Simulation summary

Cr8InGa [P4/n, No. 85], 2 + 2 superlattice / GGA-PBEsol (remark: doubtful: two programs disagree under PBEsol) / k at 589 nm: 4.292
NiPtZn6 [P4/mmm, No. 123], 1 + 1 superlattice / HSE (remark: doubtful: it includes the strain energy of another functional's geometry) / E_form: -0.32 eV per atom